Simulation summary

ZrTi2Cr2N5 in R3m by r²SCAN (remark: doubtful) => magnetic moment 0.45 Bohr magnetons per atom